Simulation summary

a free-standing (001) film of 3 cation layers cut from polar orthorhombic (Pca21) Hf0.5Zr0.5O2, polar axis c, Hf and Zr in alternate planes, 1×2 cell, with 1 × (O²⁻ added on the positive face and O²⁻ taken off on the negative face) per 53 Å² cell
functional: LDA on r²SCAN+rVV10 geometries
remark: not checked against measurements
bulk energy of the parent phase with respect to monoclinic P21/c bulk: 43.9 meV per cation